Relaxed structures from a DFT study of the step HfCl4 → HfCl3* + Cl* on bare Ir(111)

They can include metastable forms, forms that only their symmetry keeps from distorting, and reference structures, such as a clean host or a free molecule. Many lattices were held, and may come from another functional. Learned potentials proposed many of the starting structures, and made any amorphous part.

A slab (4 Cl, 1 Hf and 64 Ir atoms), relaxed in r2SCAN+rVV10 with the first 32 atoms held:
69
Lattice="10.8437 0 0 -5.4218 9.3909 0 0 0 20" pbc="T T F"
Ir 0 1.565 4.75
Ir 2.711 1.565 4.75
Ir 5.422 1.565 4.75
Ir 8.133 1.565 4.75
Ir -1.356 3.913 4.75
Ir 1.356 3.913 4.75
Ir 4.066 3.913 4.75
Ir 6.777 3.913 4.75
Ir -2.711 6.261 4.75
Ir 0 6.261 4.75
Ir 2.711 6.261 4.75
Ir 5.422 6.261 4.75
Ir -4.066 8.608 4.75
Ir -1.356 8.608 4.75
Ir 1.356 8.608 4.75
Ir 4.066 8.608 4.75
Ir 1.356 0.783 6.964
Ir 4.066 0.783 6.964
Ir 6.777 0.783 6.964
Ir 9.488 0.783 6.964
Ir 0 3.13 6.964
Ir 2.711 3.13 6.964
Ir 5.422 3.13 6.964
Ir 8.133 3.13 6.964
Ir -1.356 5.478 6.964
Ir 1.356 5.478 6.964
Ir 4.066 5.478 6.964
Ir 6.777 5.478 6.964
Ir -2.711 7.826 6.964
Ir 0 7.826 6.964
Ir 2.711 7.826 6.964
Ir 5.422 7.826 6.964
Ir 8.136 0.002 9.138
Ir -4.058 7.042 9.147
Ir -1.342 7.037 9.142
Ir 1.359 7.045 9.145
Ir 4.07 7.041 9.149
Ir 2.72 0.028 9.175
Ir -1.351 2.342 9.152
Ir 1.366 2.343 9.158
Ir 4.082 2.337 9.184
Ir 6.779 2.336 9.168
Ir -2.703 4.696 9.15
Ir 0.029 4.689 9.185
Ir 2.715 4.692 9.155
Ir 5.407 4.677 9.18
Ir -5.412 9.389 9.155
Ir 0.008 9.389 9.192
Ir -0.027 1.544 11.334
Ir 8.163 1.558 11.332
Ir -1.366 3.91 11.338
Ir 6.803 3.929 11.329
Ir -2.715 6.257 11.339
Ir 2.723 6.294 11.331
Ir 5.434 6.27 11.334
Ir -4.071 8.592 11.336
Ir 4.068 8.603 11.339
Ir 2.694 1.519 11.366
Ir 5.466 1.568 11.443
Ir 1.312 3.938 11.365
Ir 4.109 3.952 11.364
Ir -0.002 6.258 11.35
Ir -1.385 8.563 11.367
Ir 1.396 8.587 11.368
Cl 2.665 3.157 13.251
Hf -0.321 8.824 13.724
Cl 5.699 1.753 13.968
Cl 1.128 7.305 14.754
Cl -2.254 8.705 15.014

A slab (4 Cl, 1 Hf and 64 Ir atoms), relaxed in rev-vdW-DF2 with the first 32 atoms held:
69
Lattice="10.8437 0 0 -5.4218 9.3909 0 0 0 20" pbc="T T F"
Ir 0 1.565 4.75
Ir 2.711 1.565 4.75
Ir 5.422 1.565 4.75
Ir 8.133 1.565 4.75
Ir -1.356 3.913 4.75
Ir 1.356 3.913 4.75
Ir 4.066 3.913 4.75
Ir 6.777 3.913 4.75
Ir -2.711 6.261 4.75
Ir 0 6.261 4.75
Ir 2.711 6.261 4.75
Ir 5.422 6.261 4.75
Ir -4.066 8.608 4.75
Ir -1.356 8.608 4.75
Ir 1.356 8.608 4.75
Ir 4.066 8.608 4.75
Ir 1.356 0.783 6.964
Ir 4.066 0.783 6.964
Ir 6.777 0.783 6.964
Ir 9.488 0.783 6.964
Ir 0 3.13 6.964
Ir 2.711 3.13 6.964
Ir 5.422 3.13 6.964
Ir 8.133 3.13 6.964
Ir -1.356 5.478 6.964
Ir 1.356 5.478 6.964
Ir 4.066 5.478 6.964
Ir 6.777 5.478 6.964
Ir -2.711 7.826 6.964
Ir 0 7.826 6.964
Ir 2.711 7.826 6.964
Ir 5.422 7.826 6.964
Ir 2.718 0.024 9.187
Ir 8.136 0.002 9.153
Ir -1.352 2.343 9.167
Ir 1.364 2.345 9.174
Ir 4.081 2.338 9.198
Ir 6.778 2.337 9.185
Ir -2.704 4.695 9.165
Ir 0.025 4.688 9.2
Ir 2.714 4.693 9.171
Ir 5.408 4.68 9.195
Ir -4.059 7.042 9.162
Ir -1.344 7.038 9.16
Ir 1.358 7.044 9.162
Ir 4.07 7.041 9.165
Ir -5.414 9.389 9.17
Ir 0.006 9.389 9.205
Ir -0.025 1.546 11.363
Ir 2.695 1.519 11.39
Ir 8.159 1.559 11.362
Ir -1.367 3.91 11.369
Ir 1.313 3.938 11.391
Ir 6.801 3.928 11.359
Ir 4.108 3.95 11.389
Ir -2.717 6.257 11.368
Ir -0.004 6.263 11.384
Ir 2.722 6.291 11.36
Ir 5.433 6.271 11.365
Ir -4.07 8.593 11.365
Ir -1.384 8.568 11.396
Ir 1.395 8.588 11.396
Ir 4.068 8.605 11.369
Ir 5.461 1.565 11.465
Cl 2.665 3.158 13.297
Hf -0.23 8.759 13.763
Cl 5.677 1.716 14.027
Cl 1.302 7.323 14.806
Cl -2.18 8.508 15.025

A slab (4 Cl, 1 Hf and 64 Ir atoms), relaxed in PBEsol with the first 32 atoms held:
69
Lattice="10.8437 0 0 -5.4218 9.3909 0 0 0 20" pbc="T T F"
Ir 0 1.565 4.75
Ir 2.711 1.565 4.75
Ir 5.422 1.565 4.75
Ir 8.133 1.565 4.75
Ir -1.356 3.913 4.75
Ir 1.356 3.913 4.75
Ir 4.066 3.913 4.75
Ir 6.777 3.913 4.75
Ir -2.711 6.261 4.75
Ir 0 6.261 4.75
Ir 2.711 6.261 4.75
Ir 5.422 6.261 4.75
Ir -4.066 8.608 4.75
Ir -1.356 8.608 4.75
Ir 1.356 8.608 4.75
Ir 4.066 8.608 4.75
Ir 1.356 0.783 6.964
Ir 4.066 0.783 6.964
Ir 6.777 0.783 6.964
Ir 9.488 0.783 6.964
Ir 0 3.13 6.964
Ir 2.711 3.13 6.964
Ir 5.422 3.13 6.964
Ir 8.133 3.13 6.964
Ir -1.356 5.478 6.964
Ir 1.356 5.478 6.964
Ir 4.066 5.478 6.964
Ir 6.777 5.478 6.964
Ir -2.711 7.826 6.964
Ir 0 7.826 6.964
Ir 2.711 7.826 6.964
Ir 5.422 7.826 6.964
Ir 8.135 0.002 9.127
Ir -1.352 2.343 9.137
Ir 1.366 2.345 9.145
Ir -2.705 4.696 9.136
Ir 2.714 4.692 9.142
Ir -4.059 7.042 9.133
Ir -1.343 7.037 9.13
Ir 1.357 7.045 9.134
Ir 4.07 7.041 9.136
Ir -5.413 9.389 9.141
Ir 2.718 0.027 9.159
Ir 5.428 0.001 9.178
Ir 4.082 2.338 9.172
Ir 6.777 2.336 9.156
Ir 0.026 4.69 9.168
Ir 5.408 4.679 9.163
Ir -0.028 1.546 11.307
Ir 2.692 1.519 11.343
Ir 8.164 1.559 11.306
Ir -1.367 3.911 11.311
Ir 1.309 3.94 11.338
Ir 6.801 3.932 11.302
Ir 4.108 3.955 11.338
Ir -2.716 6.257 11.312
Ir -0.004 6.262 11.326
Ir 2.722 6.295 11.305
Ir 5.434 6.271 11.307
Ir -4.072 8.593 11.309
Ir -1.389 8.563 11.34
Ir 1.398 8.586 11.342
Ir 4.069 8.604 11.312
Ir 5.466 1.568 11.421
Cl 2.679 3.157 13.179
Hf -0.291 8.853 13.692
Cl 5.684 1.791 13.893
Cl 1.194 7.399 14.742
Cl -2.173 8.722 15.041
